Relaxed structures from a DFT study of the reaction Ge-S + H2S → Ge-SH + H-S of one molecule with one Ge-S bond in amorphous GeS2

They can include metastable forms, forms that only their symmetry keeps from distorting, and reference structures, such as a clean host or a free molecule. Many lattices were held, and may come from another functional. Learned potentials proposed many of the starting structures, and made any amorphous part.

A cell of the film after the reaction (34 Ge, 2 H and 69 S atoms), relaxed in r2SCAN+rVV10:
105
Lattice="13.929 0.1517 0.3745 0.147 13.489 0.2666 0.3714 0.2651 14.7419" pbc="T T T"
S 8.441 0.628 0.248
Ge 6.485 1.492 0.599
Ge 8.737 6.299 0.655
S 12.056 2.007 1.046
S 3.19 2.794 1.019
S 1.318 10.833 1.043
S 9.983 7.81 1.741
S 4.697 5.843 1.783
Ge 2.646 6.697 1.863
S 13.113 8.37 2.243
S 8.292 4.985 2.416
S 1.028 0.595 2.711
S 6.231 2.107 2.746
S 1.28 5.16 2.715
Ge 0.876 9.406 2.688
Ge 12.758 0.927 2.866
S 11.84 4.974 2.904
S 11.772 12.495 2.908
S 4.665 12.262 3.045
Ge 9.99 6.166 3.253
S 2.777 8.392 3.304
Ge 13.363 6.489 3.403
S 7.071 8.867 3.554
Ge 5.909 0.202 3.787
Ge 6.135 10.862 4.063
S 7.819 12.308 4.181
S 2.969 2.913 4.501
S 10.674 9.702 4.452
S 6.022 7.47 4.594
S 0.405 10.523 4.573
Ge 1.315 1.458 4.744
Ge 12.21 11.278 4.713
S 11.934 1.674 4.829
H 3.834 10.76 5.33
S 9.669 6.62 5.414
S 13.361 7.083 5.545
S 13.429 2.843 5.593
Ge 11.375 8.036 5.726
S 5.672 0.957 5.916
S 5.025 10.71 5.963
S 5.332 4.614 6.192
S 2.096 13.158 6.224
Ge 3.278 3.808 6.516
S 11.702 12.309 6.648
Ge 6.332 7.88 6.82
Ge 3.767 0.488 6.951
S 1.891 5.492 6.979
S 7.803 9.554 7.056
S 4.227 8.394 7.489
S 11.523 8.478 7.906
S 9.574 3.713 7.995
S 3.073 2.287 8.108
S 7.463 6.429 8.117
Ge 11.744 10.666 8.145
Ge 5.995 4.791 8.31
H 7.434 9.73 8.341
Ge 3.154 6.708 8.401
S 4.708 12.487 8.654
S 13.87 10.802 9.113
S 6.317 2.835 9.336
S 12.027 0.676 9.356
Ge 8.486 2.404 9.442
S 8.617 13.695 9.444
S 12.588 4.378 9.471
S 1.547 7.85 9.514
S 4.387 5.416 9.712
S 10.314 10.838 9.799
Ge 13.827 12.819 9.82
Ge 10.43 4.508 9.907
Ge 3.219 11.826 10.16
S 1.614 4.509 10.499
S 9.757 6.543 10.522
Ge 10.418 12.95 10.544
S 1.61 13.447 10.467
Ge 2.633 9.421 10.674
S 4.623 8.612 11.132
S 9.562 2.976 11.301
Ge 13.43 4.563 11.527
S 7.513 10.078 11.811
S 4.458 12.246 11.986
S 3.756 2.299 12.062
S 12.85 2.581 12.428
Ge 2.642 4.183 12.427
S 13.026 6.586 12.37
Ge 5.377 10.259 12.417
Ge 10.809 6.755 12.491
S 1.414 10.003 12.483
S 10.695 12.957 12.678
S 4.214 5.64 13.005
S 10.671 8.895 13.077
Ge 8.377 12.898 13.473
Ge 8.563 9.407 13.693
S 1.09 4.325 14.04
S 10.205 5.232 13.998
S 1.527 0.558 14.106
Ge 3.564 1.549 14.131
Ge 14.079 2.477 14.298
S 6.85 3.76 14.316
Ge 2.632 9.659 14.341
S 7.433 7.58 14.36
S 4.856 9.948 14.558
S 2.104 7.541 14.666
S 5.489 13.773 14.749
Ge 4.881 4.602 14.871
S 8.662 11.085 15.062

A cell of the film after the gas was taken out (34 Ge and 68 S atoms), relaxed in r2SCAN+rVV10:
102
Lattice="13.929 0.1517 0.3745 0.147 13.489 0.2666 0.3714 0.2651 14.7419" pbc="T T T"
S 8.272 0.414 0.312
Ge 8.744 6.26 0.493
Ge 6.315 1.251 0.702
S 1.334 10.8 0.923
S 12.021 2.101 0.988
S 3.103 2.786 0.996
S 10.033 7.771 1.526
S 4.703 5.774 1.714
Ge 2.664 6.669 1.795
S 13.155 8.354 2.158
S 8.31 4.973 2.279
S 1.062 0.706 2.63
Ge 0.913 9.402 2.599
S 1.286 5.165 2.699
Ge 12.791 1.022 2.79
S 5.979 1.825 2.841
S 11.837 12.58 2.801
S 11.854 4.995 2.862
Ge 9.991 6.188 3.103
S 2.814 8.388 3.202
S 7.187 8.814 3.346
Ge 13.375 6.508 3.373
S 4.852 11.697 4.121
S 8.14 12.406 4.194
S 10.701 9.769 4.259
Ge 6.178 13.486 4.335
S 6.011 7.488 4.389
S 3.106 2.96 4.486
S 0.439 10.555 4.465
Ge 6.813 10.662 4.537
Ge 12.251 11.324 4.588
Ge 1.37 1.588 4.659
S 11.999 1.765 4.769
S 9.61 6.693 5.243
S 13.483 2.981 5.486
S 13.306 7.147 5.508
Ge 11.307 8.101 5.583
S 5.802 0.963 6.085
S 2.115 13.282 6.11
S 5.446 4.668 6.165
Ge 3.404 3.814 6.517
S 11.701 12.366 6.508
Ge 6.199 8.073 6.573
S 7.189 10.045 6.66
S 1.915 5.455 6.826
Ge 3.792 0.481 6.928
S 4.07 8.554 7.123
S 9.57 3.833 7.827
S 11.258 8.565 7.76
S 7.421 6.861 8.023
Ge 11.588 10.737 8.017
S 3.212 2.287 8.134
Ge 3.065 6.871 8.136
S 4.461 12.081 8.234
Ge 6.057 5.12 8.258
S 8.325 0.395 9.015
S 13.674 10.785 9.069
S 11.936 0.721 9.303
Ge 8.484 2.579 9.331
S 12.708 4.41 9.31
S 1.445 7.892 9.314
S 4.335 5.707 9.525
S 6.417 3.352 9.564
S 10.069 10.964 9.582
Ge 10.546 4.542 9.715
Ge 13.704 12.822 9.712
Ge 3.121 11.752 9.974
S 9.818 6.543 10.348
S 1.558 13.421 10.27
S 1.695 4.508 10.439
Ge 10.235 13.046 10.399
Ge 2.531 9.402 10.562
S 4.543 8.615 10.966
S 9.751 2.976 11.111
Ge 13.488 4.56 11.404
S 7.461 10.042 11.637
S 4.421 12.275 11.735
S 3.736 2.168 12.104
Ge 5.32 10.281 12.215
S 12.864 2.593 12.312
S 13.038 6.571 12.261
Ge 10.815 6.727 12.344
Ge 2.682 4.112 12.378
S 1.343 9.932 12.398
S 10.469 13.019 12.539
S 4.302 5.529 12.915
S 10.622 8.867 12.912
Ge 8.185 12.828 13.427
Ge 8.495 9.338 13.515
S 10.17 5.184 13.816
S 1.093 4.338 13.946
S 1.387 0.544 14.083
Ge 3.451 1.454 14.186
Ge 14.028 2.515 14.221
S 7.403 7.504 14.217
Ge 2.623 9.61 14.222
S 6.797 3.507 14.389
S 4.839 9.962 14.362
S 2.149 7.481 14.571
Ge 4.872 4.505 14.828
S 8.598 10.988 14.916
S 5.221 13.541 15.009

A cell of the film with the gas or its products, at a minimum along the reaction's path (34 Ge, 2 H and 69 S atoms), relaxed in r2SCAN+rVV10:
105
Lattice="14.9965 0.2922 0.1177 0.3114 13.8391 -0.1146 0.1406 -0.1104 13.7035" pbc="T T T"
S 8.575 12.484 0.09
Ge 11.625 5.31 0.33
S 12.045 0.415 0.37
S 3.303 3.643 0.414
Ge 1.698 1.647 0.53
S 1.505 10.025 0.681
S 12.51 10.514 0.665
S 6.173 5.584 0.758
S 8.661 1.948 1.042
S 9.612 5.615 1.187
S 3.17 13.86 1.165
Ge 14.919 4.86 1.44
H 8.966 12.252 1.357
Ge 12.516 12.514 1.61
Ge 10.536 1.065 1.88
S 15.011 2.666 1.884
Ge 4.809 4.333 1.992
S 12.968 5.609 2.111
S 4.88 8.894 2.07
Ge 9.337 3.695 2.258
Ge 5.949 6.995 2.512
S 1.449 5.609 2.578
S 14.534 12.621 2.556
S 5.203 2.27 2.711
S 8.307 9.31 2.739
S 6.001 12.274 2.683
S 14.248 8.818 2.924
S 10.821 13.008 2.975
S 11.166 2.785 3.143
Ge 6.296 10.156 3.247
S 7.854 7.502 3.607
S 4.569 5.701 3.722
S 7.978 4.377 3.876
Ge 14.351 10.845 3.897
Ge 0.332 6.967 3.971
Ge 6.687 2.638 4.338
S 7.821 0.737 4.521
Ge 6.524 13.061 4.721
S 12.41 11.083 4.94
S 1.099 11.027 5.019
S 12.107 7.21 5.17
S 2.015 7.559 5.305
S 13.853 6.243 5.492
S 6.008 10.03 5.471
S 4.621 13.701 5.695
S 7.489 11.403 5.862
Ge 12.37 9.225 6.164
S 1.288 1.272 6.286
S 5.862 3.323 6.297
Ge 1.044 9.261 6.356
S 9.433 2.948 6.533
S 12.83 2.432 6.62
S 10.358 9.736 6.988
S 2.745 4.496 7.233
S 9.316 6.189 7.501
Ge 7.5 2.549 7.601
S 14.119 9.161 7.581
S 2.541 10.097 7.737
Ge 14.516 1.523 7.79
Ge 5.325 13.863 7.822
Ge 11.023 2.212 7.89
Ge 2.187 2.451 7.958
S 7.211 0.411 8.12
S 14.397 13.219 8.141
Ge 9.832 8.155 8.436
S 10.446 0.175 8.498
S 4.566 7.19 8.921
S 5.188 11.915 8.899
S 3.869 1.529 9.113
Ge 2.997 5.616 9.138
S 0.383 2.507 9.277
Ge 2.845 8.562 9.311
S 7.891 8.711 9.329
Ge 9.226 4.963 9.361
S 7.42 3.674 9.521
S 1.262 6.984 9.515
Ge 12.605 13.431 9.517
S 11.178 3.786 9.558
S 11.601 7.843 9.74
Ge 14.725 11.144 10.344
S 12.32 11.404 10.27
S 8.541 12.187 10.458
S 3.323 4.15 10.787
Ge 6.311 12.309 10.844
S 12.869 1.315 10.867
S 2.975 9.973 11.026
Ge 8.204 10.072 11.073
S 9.011 5.804 11.417
Ge 10.833 2.278 11.6
Ge 10.507 7.453 11.62
S 6.143 10.289 11.851
S 14.787 8.908 12.026
S 5.34 0.19 12.11
S 1.788 1.271 12.112
S 14.981 12.504 12.315
Ge 3.441 13.137 12.493
Ge 1.968 8.721 12.553
S 9.598 9.237 12.582
Ge 2.544 5.085 12.662
S 0.355 4.885 12.824
S 12.399 3.409 12.979
S 3.445 7.08 12.976
S 12.191 7.113 13
H 9.966 12.22 13.32
Ge 14.692 10.688 13.469

A cell of the film with the gas or its products, at a minimum along the reaction's path (34 Ge, 2 H and 69 S atoms), relaxed in r2SCAN+rVV10:
105
Lattice="14.9965 0.2922 0.1177 0.3114 13.8391 -0.1146 0.1406 -0.1104 13.7035" pbc="T T T"
S 8.701 12.56 0.164
S 12.08 0.408 0.34
Ge 11.658 5.292 0.324
S 3.345 3.636 0.391
Ge 1.744 1.642 0.501
S 12.545 10.48 0.6
S 1.544 10.012 0.661
S 6.208 5.579 0.758
S 8.682 1.96 1.008
S 3.209 13.849 1.137
S 9.658 5.61 1.203
Ge 14.957 4.84 1.427
H 8.182 12.599 1.405
Ge 12.507 12.478 1.544
Ge 10.539 1.022 1.828
S 15.055 2.643 1.857
Ge 4.841 4.321 1.98
S 13.003 5.572 2.106
S 4.88 8.863 2.091
Ge 9.375 3.678 2.252
Ge 5.977 6.976 2.52
S 14.517 12.592 2.522
S 1.482 5.587 2.57
S 5.237 2.256 2.691
S 5.888 12.242 2.739
S 8.296 9.332 2.767
S 14.271 8.788 2.892
S 10.784 12.939 2.876
S 11.181 2.722 3.129
Ge 6.268 10.132 3.288
S 7.874 7.506 3.616
S 4.6 5.672 3.721
S 8.012 4.359 3.87
Ge 14.351 10.818 3.862
Ge 0.354 6.949 3.953
Ge 6.717 2.621 4.323
S 7.819 0.697 4.496
Ge 6.501 13.049 4.742
S 12.406 11.045 4.902
S 1.098 11.013 4.986
S 12.134 7.18 5.162
S 2.04 7.55 5.282
S 13.885 6.225 5.484
S 6.01 10.006 5.517
S 4.613 13.705 5.721
S 7.486 11.393 5.871
Ge 12.39 9.203 6.147
S 1.311 1.271 6.275
S 5.886 3.304 6.281
Ge 1.065 9.253 6.328
S 9.453 2.933 6.523
S 12.851 2.429 6.613
S 10.379 9.717 6.977
S 2.777 4.484 7.215
S 9.331 6.184 7.506
Ge 7.523 2.543 7.593
S 14.143 9.15 7.559
S 2.561 10.094 7.709
Ge 14.538 1.519 7.779
Ge 5.343 13.866 7.832
Ge 11.045 2.202 7.884
Ge 2.208 2.448 7.948
S 7.232 0.403 8.114
S 14.428 13.212 8.121
Ge 9.854 8.15 8.439
S 10.473 0.161 8.484
S 4.595 7.186 8.886
S 5.208 11.906 8.889
S 3.883 1.524 9.12
Ge 3.027 5.614 9.114
S 0.404 2.507 9.265
Ge 2.874 8.558 9.282
S 7.918 8.708 9.343
Ge 9.244 4.954 9.363
S 7.432 3.67 9.513
S 1.292 6.98 9.488
Ge 12.636 13.418 9.499
S 11.195 3.775 9.552
S 11.622 7.842 9.742
S 12.363 11.39 10.25
Ge 14.766 11.141 10.315
S 8.588 12.177 10.454
S 12.905 1.307 10.839
S 3.356 4.151 10.767
Ge 6.353 12.29 10.811
S 3.023 9.959 11.001
Ge 8.253 10.066 11.087
S 9.035 5.794 11.421
Ge 10.872 2.254 11.594
Ge 10.536 7.441 11.625
S 6.194 10.299 11.871
S 14.836 8.894 11.999
S 5.402 0.178 12.086
S 1.84 1.262 12.083
S 15.032 12.494 12.29
Ge 2.011 8.712 12.531
Ge 3.477 13.126 12.474
Ge 2.58 5.082 12.645
S 9.642 9.228 12.596
S 0.392 4.875 12.811
S 12.433 3.394 12.968
S 3.489 7.072 12.956
S 12.234 7.088 12.985
H 7.722 12.986 13.337
Ge 14.734 10.676 13.442

A cell of the film with the gas or its products, at a minimum along the reaction's path (34 Ge, 2 H and 69 S atoms), relaxed in r2SCAN+rVV10:
105
Lattice="14.9965 0.2922 0.1177 0.3114 13.8391 -0.1146 0.1406 -0.1104 13.7035" pbc="T T T"
S 12.192 14.061 0.115
S 3.245 3.691 0.425
Ge 1.622 1.699 0.525
Ge 11.662 5.196 0.486
H 8.948 8.708 0.512
S 12.636 10.349 0.628
S 6.229 5.482 0.69
S 1.581 9.915 0.752
S 8.48 1.792 0.879
S 3.106 13.864 1.002
S 9.602 5.364 1.242
Ge 12.363 12.347 1.511
Ge 14.931 4.894 1.597
Ge 10.292 0.778 1.693
S 5.181 8.914 1.8
S 15.025 2.692 1.986
Ge 4.791 4.368 1.97
Ge 9.236 3.426 2.207
S 12.931 5.457 2.319
Ge 6.106 6.979 2.379
S 6.079 12.251 2.647
S 10.45 12.636 2.617
S 14.273 12.635 2.64
S 5.006 2.297 2.759
S 1.419 5.644 2.776
S 14.184 8.838 3.042
S 8.478 9.332 2.985
S 10.991 2.39 3.071
Ge 6.389 10.141 3.214
S 4.625 5.835 3.626
S 7.942 7.45 3.614
S 7.907 4.263 3.767
Ge 14.196 10.873 4.013
Ge 0.288 7.036 4.133
Ge 6.563 2.606 4.323
S 7.752 0.741 4.484
Ge 6.489 13.033 4.711
S 0.988 11.124 5.057
S 12.266 11.086 5.08
S 2.012 7.696 5.378
S 5.92 9.995 5.41
S 12.085 7.279 5.452
S 13.856 6.343 5.724
S 4.572 13.69 5.654
S 7.382 11.36 5.901
S 1.309 1.521 6.06
S 5.819 3.393 6.267
S 12.823 2.573 6.426
S 9.433 3.096 6.443
Ge 12.331 9.312 6.431
Ge 1.05 9.393 6.441
S 2.804 4.69 7.175
S 10.398 9.903 7.394
Ge 7.508 2.62 7.5
Ge 14.544 1.699 7.566
Ge 11.055 2.326 7.747
S 14.166 9.3 7.739
Ge 2.196 2.629 7.786
S 9.081 6.522 7.843
S 2.61 10.232 7.766
Ge 4.992 0.125 7.879
S 7.207 0.474 7.945
S 14.504 13.397 7.947
S 10.554 0.277 8.388
S 4.65 7.263 8.935
Ge 9.698 8.417 8.893
S 3.81 1.65 8.988
S 5.199 12.135 9.039
S 0.379 2.67 9.085
Ge 3.037 5.725 9.132
Ge 2.959 8.676 9.319
S 11.25 3.881 9.421
Ge 9.235 4.962 9.417
Ge 12.762 13.585 9.369
S 7.454 3.627 9.471
S 1.339 7.135 9.492
S 7.87 9.225 9.822
S 12.545 11.566 10.179
S 11.302 8.039 10.348
Ge 14.938 11.35 10.431
S 8.5 12.879 10.503
S 13.003 1.408 10.802
S 3.19 4.195 10.755
Ge 6.299 12.842 10.925
S 3.196 10.016 11.089
Ge 8.363 10.836 11.36
Ge 10.966 2.372 11.52
S 9.066 5.348 11.588
S 14.909 9.035 11.943
S 5.166 0.751 12.023
S 1.586 1.489 12.098
Ge 10.167 7.222 12.085
H 10.774 11.646 12.107
S 6.328 11 12.242
Ge 3.381 13.424 12.275
Ge 2.084 8.757 12.539
S 15.064 12.58 12.504
Ge 2.506 5.128 12.68
S 10.097 10.639 12.706
S 3.523 7.076 12.907
S 12.518 3.435 12.969
S 0.317 5.078 13.002
S 8.396 8.074 13.181
S 11.989 7.129 13.331
Ge 14.814 10.688 13.531

A cell of the film after the reaction (34 Ge, 2 H and 69 S atoms), relaxed in r2SCAN+rVV10:
105
Lattice="14.9965 0.2922 0.1177 0.3114 13.8391 -0.1146 0.1406 -0.1104 13.7035" pbc="T T T"
S 12.199 14.058 0.122
S 3.246 3.685 0.426
Ge 1.61 1.691 0.528
Ge 11.667 5.194 0.482
H 8.98 8.745 0.498
S 12.637 10.346 0.628
S 6.23 5.487 0.685
S 1.577 9.925 0.744
S 8.491 1.79 0.881
S 3.094 13.856 1.003
S 9.607 5.368 1.238
Ge 12.37 12.343 1.517
Ge 14.933 4.891 1.594
Ge 10.302 0.78 1.702
S 5.155 8.911 1.808
S 15.021 2.69 1.994
Ge 4.798 4.361 1.963
Ge 9.244 3.43 2.204
S 12.935 5.462 2.316
Ge 6.098 6.98 2.378
S 10.461 12.638 2.629
S 14.288 12.626 2.636
S 5.024 2.288 2.743
S 6.055 12.253 2.651
S 1.428 5.638 2.766
S 14.198 8.831 3.038
S 8.452 9.345 2.986
S 10.998 2.398 3.075
Ge 6.361 10.142 3.22
S 4.627 5.821 3.624
S 7.931 7.458 3.613
S 7.912 4.262 3.763
Ge 14.217 10.864 4.009
Ge 0.303 7.028 4.128
Ge 6.572 2.6 4.316
S 7.753 0.731 4.49
Ge 6.477 13.034 4.712
S 1.009 11.114 5.054
S 12.289 11.079 5.08
S 12.101 7.268 5.446
S 2.032 7.685 5.371
S 5.892 10.001 5.415
S 13.872 6.333 5.717
S 4.565 13.699 5.658
S 7.363 11.357 5.904
S 1.295 1.53 6.07
S 5.816 3.392 6.254
S 12.815 2.587 6.446
Ge 12.348 9.3 6.426
Ge 1.071 9.381 6.436
S 9.424 3.102 6.451
S 2.81 4.689 7.181
S 10.408 9.892 7.375
Ge 7.497 2.628 7.501
Ge 14.535 1.708 7.583
S 14.185 9.283 7.731
Ge 11.042 2.328 7.76
Ge 2.19 2.634 7.794
S 9.087 6.523 7.842
S 2.624 10.224 7.766
Ge 4.987 0.129 7.882
S 14.5 13.401 7.947
S 7.2 0.483 7.953
S 10.544 0.271 8.377
S 4.662 7.262 8.944
Ge 9.702 8.422 8.886
S 3.8 1.647 8.995
S 5.2 12.138 9.042
S 0.376 2.679 9.098
Ge 3.051 5.721 9.139
Ge 2.968 8.672 9.324
S 11.224 3.873 9.441
Ge 9.215 4.968 9.424
Ge 12.749 13.575 9.359
S 7.424 3.647 9.467
S 1.35 7.129 9.498
S 7.879 9.249 9.809
S 12.536 11.55 10.156
S 11.304 8.043 10.343
Ge 14.929 11.34 10.417
S 8.496 12.905 10.516
S 12.989 1.398 10.795
S 3.203 4.191 10.761
Ge 6.293 12.848 10.93
S 3.192 10.014 11.092
Ge 8.371 10.853 11.355
Ge 10.957 2.354 11.533
S 9.048 5.362 11.593
S 14.904 9.03 11.938
S 5.154 0.751 12.032
S 1.578 1.492 12.101
Ge 10.174 7.224 12.081
H 10.776 11.673 12.115
S 6.335 11.001 12.239
Ge 3.369 13.422 12.275
Ge 2.078 8.752 12.538
S 15.049 12.58 12.486
Ge 2.509 5.123 12.682
S 10.105 10.655 12.702
S 3.519 7.075 12.914
S 12.516 3.423 12.972
S 0.319 5.066 12.998
S 8.417 8.089 13.187
S 12.005 7.119 13.312
Ge 14.811 10.692 13.521

A cell of the film after the gas was taken out (34 Ge and 68 S atoms), relaxed in r2SCAN+rVV10:
102
Lattice="14.9965 0.2922 0.1177 0.3114 13.8391 -0.1146 0.1406 -0.1104 13.7035" pbc="T T T"
S 11.933 0.314 0.214
S 3.308 3.642 0.427
Ge 11.635 5.243 0.364
Ge 1.706 1.634 0.539
S 12.527 10.39 0.494
S 1.522 9.992 0.64
S 6.188 5.559 0.771
S 8.54 1.916 0.899
S 9.609 5.514 1.199
S 3.17 13.836 1.158
Ge 12.348 12.377 1.417
Ge 14.922 4.826 1.472
Ge 10.37 0.902 1.69
S 15.025 2.633 1.905
Ge 4.815 4.324 2.011
S 4.953 8.886 2.071
Ge 9.289 3.567 2.207
S 12.948 5.5 2.17
Ge 5.994 6.975 2.525
S 14.311 12.603 2.481
S 1.429 5.598 2.615
S 10.471 12.739 2.566
S 6.054 12.254 2.715
S 5.163 2.259 2.76
S 8.365 9.292 2.833
S 14.199 8.795 2.881
S 11.059 2.528 3.058
Ge 6.342 10.139 3.291
S 7.888 7.465 3.644
S 4.592 5.704 3.734
S 7.982 4.313 3.837
Ge 14.236 10.834 3.838
Ge 0.288 6.978 3.97
Ge 6.677 2.608 4.366
S 7.845 0.73 4.544
Ge 6.561 13.039 4.755
S 0.994 11.068 4.94
S 12.292 11.052 4.876
S 12.072 7.214 5.2
S 1.982 7.609 5.272
S 13.83 6.271 5.523
S 6.033 10.016 5.514
S 4.669 13.673 5.753
S 7.523 11.382 5.901
Ge 12.324 9.245 6.171
S 1.314 1.29 6.252
S 5.889 3.329 6.327
Ge 1.01 9.321 6.304
S 9.457 3.016 6.548
S 12.853 2.493 6.614
S 10.346 9.784 7.06
S 2.781 4.494 7.211
Ge 7.541 2.578 7.626
S 9.288 6.286 7.593
S 14.099 9.221 7.557
S 2.53 10.139 7.681
Ge 14.542 1.55 7.754
Ge 11.055 2.273 7.896
Ge 2.22 2.451 7.933
Ge 5.387 13.865 7.873
S 14.414 13.246 8.084
S 7.269 0.439 8.161
S 10.473 0.233 8.493
Ge 9.816 8.241 8.546
S 4.567 7.203 8.862
S 5.308 11.947 9.014
S 3.873 1.517 9.124
Ge 3.002 5.629 9.111
Ge 2.844 8.58 9.238
S 0.417 2.515 9.251
Ge 9.237 5.007 9.415
S 1.263 7.001 9.442
S 7.888 8.848 9.445
Ge 12.644 13.465 9.481
S 7.446 3.696 9.553
S 11.205 3.847 9.57
S 11.586 7.941 9.849
S 12.364 11.438 10.23
Ge 14.766 11.18 10.294
S 8.644 12.294 10.726
S 12.922 1.349 10.823
S 3.297 4.161 10.772
S 3.037 9.959 10.974
Ge 6.394 12.422 10.973
Ge 8.242 10.159 11.224
S 9.002 5.841 11.471
Ge 10.879 2.277 11.573
Ge 10.51 7.473 11.72
S 14.841 8.9 11.942
S 1.796 1.291 12.117
S 6.207 10.438 12.054
S 5.359 0.316 12.171
S 15.021 12.505 12.29
Ge 2.009 8.714 12.495
Ge 3.478 13.175 12.476
Ge 2.545 5.082 12.67
S 9.578 9.227 12.728
S 0.355 4.884 12.86
S 3.473 7.07 12.947
S 12.431 3.368 12.991
S 12.205 7.068 13.066
Ge 14.728 10.665 13.405
